First-principles data

r²SCAN run on Sc6IrCu5 (space group Cmmm) finished: stiffness coefficient c44 = 50.2 GPa, stiffness coefficient c55 = 50.6 GPa, stiffness coefficient c66 = 37.5 GPa